## an adatom of N on free-standing monolayer phosphorene
HSE06 results
remark: the same atoms are lower as another defect; not checked against measurements
binding energy of the free neutral atom to the sheet (positive if bound): 3.17 eV

## C adatom on a freestanding 2H-WSe2 monolayer
r2SCAN+rVV10 results
remark: the same atoms are lower as another defect; not checked against measurements
binding energy of the free neutral atom to the sheet (positive if bound): 1.57 eV

## freestanding 2H-WS2 (monolayer, 4% biaxial tensile strain) with one adsorbed Ti atom
rev-vdW-DF2 results
remark: not checked against measurements
binding energy of the free neutral atom to the sheet (positive if bound): 3.42 eV

## interstitial titanium within the layer of free-standing single-layer 1T-HfS2
rev-vdW-DF2 results
remark: depends on the cell's size; a carrier spreads over the cell; the same atoms are lower as another defect; not checked against measurements
binding energy of the free neutral atom to the sheet (positive if bound): 3.93 eV

## N_i (within the layer) in free-standing single-layer MoSi2N4
r2SCAN+rVV10 results
remark: the same atoms are lower as another defect; not checked against measurements
binding energy of the free neutral atom to the sheet (positive if bound): -1.08 eV

## interstitial iron within the layer of free-standing single-layer 1T-SnS2
HSE06 results
remark: the same atoms are lower as another defect; not checked against measurements
binding energy of the free neutral atom to the sheet (positive if bound): 1.94 eV

## O-adatom defect on free-standing monolayer GeSe in the puckered phase
HSE06 results
remark: the same atoms are lower as another defect; not checked against measurements
binding energy of the free neutral atom to the sheet (positive if bound): 3.88 eV

## Sb adsorbed on free-standing monolayer 1T-ZrSe2
r2SCAN+rVV10 results
remark: not checked against measurements
binding energy of the free neutral atom to the sheet (positive if bound): 0.88 eV

## Au_ad on free-standing ML β-As
rev-vdW-DF2 results
remark: not checked against measurements
binding energy of the free neutral atom to the sheet (positive if bound): 1.65 eV

## adatom of H on the Se face on free-standing monolayer WSSe (Janus 2H)
HSE06 results
remark: the same atoms are lower as another defect; not checked against measurements
binding energy of the free neutral atom to the sheet (positive if bound): 0.20 eV

## gold adatom on a single layer of SnO in vacuum, with no substrate
r2SCAN+rVV10 results
remark: not checked against measurements
binding energy of the free neutral atom to the sheet (positive if bound): 2.06 eV

## Bi adatom on a freestanding 2H-MoSe2 monolayer
rev-vdW-DF2 results
remark: not checked against measurements
binding energy of the free neutral atom to the sheet (positive if bound): 0.41 eV

## extra F atom on the surface of free-standing pentagonal monolayer PdS2
r2SCAN+rVV10 results
remark: not checked against measurements
binding energy of the free neutral atom to the sheet (positive if bound): 1.97 eV

## interstitial Mo inside the layer in free-standing monolayer MoSSe (Janus 2H)
r2SCAN+rVV10 results
remark: the same atoms are lower as another defect; not checked against measurements
binding energy of the free neutral atom to the sheet (positive if bound): 1.55 eV

## tungsten adatom on a single layer of WSi2N4 in vacuum, with no substrate
r2SCAN+rVV10 results
remark: not checked against measurements
binding energy of the free neutral atom to the sheet (positive if bound): 0.37 eV

## O_i (within the layer) in free-standing single-layer BiOCl
rev-vdW-DF2 results
remark: the same atoms are lower as another defect; not checked against measurements
binding energy of the free neutral atom to the sheet (positive if bound): 1.09 eV

## B interstitial impurity inside a free-standing trigonal-prismatic (2H) MoS2 monolayer
r2SCAN+rVV10 results
remark: the same atoms are lower as another defect; not checked against measurements
binding energy of the free neutral atom to the sheet (positive if bound): 2.67 eV

## Al adatom on a freestanding 2H-MoTe2 monolayer
rev-vdW-DF2 results
remark: a carrier spreads over the cell; not checked against measurements
binding energy of the free neutral atom to the sheet (positive if bound): 1.39 eV

## Cl-adatom defect on free-standing monolayer SnS in the puckered phase
r2SCAN+rVV10 results
remark: not checked against measurements
binding energy of the free neutral atom to the sheet (positive if bound): 2.28 eV

## Mo adsorbed on free-standing single-layer h-BN
r2SCAN+rVV10 results
remark: not checked against measurements
binding energy of the free neutral atom to the sheet (positive if bound): 0.25 eV

## Au adsorbed on free-standing monolayer 1T-SnSe2
HSE06 results
remark: not checked against measurements
binding energy of the free neutral atom to the sheet (positive if bound): 1.88 eV

## an adatom of Se on free-standing monolayer SnSe (puckered)
HSE06 results
remark: not checked against measurements
binding energy of the free neutral atom to the sheet (positive if bound): 1.99 eV

## adsorbed gold atom on a freestanding β-Sb monolayer
HSE06 results
remark: depends on the cell's size; not checked against measurements
binding energy of the free neutral atom to the sheet (positive if bound): 1.52 eV

## S-adatom defect on free-standing monolayer GeS in the puckered phase
HSE06 results
remark: not checked against measurements
binding energy of the free neutral atom to the sheet (positive if bound): 2.75 eV

## bismuth adatom on a single layer of GaSe in vacuum, with no substrate
rev-vdW-DF2 results
remark: not checked against measurements
binding energy of the free neutral atom to the sheet (positive if bound): 0.30 eV

## Cl adsorbed on free-standing monolayer 1T-PtSe2
r2SCAN+rVV10 results
remark: not checked against measurements
binding energy of the free neutral atom to the sheet (positive if bound): 1.32 eV

## Te interstitial impurity inside a free-standing trigonal-prismatic (2H) WTe2 monolayer
rev-vdW-DF2 results
remark: the same atoms are lower as another defect; not checked against measurements
binding energy of the free neutral atom to the sheet (positive if bound): -0.94 eV

## oxygen adatom on a single layer of GaS in vacuum, with no substrate
r2SCAN+rVV10 results
remark: the same atoms are lower as another defect; not checked against measurements
binding energy of the free neutral atom to the sheet (positive if bound): 2.99 eV

## Zr adsorbed on free-standing monolayer 1T-ZrS2
rev-vdW-DF2 results
remark: not checked against measurements
binding energy of the free neutral atom to the sheet (positive if bound): 6.15 eV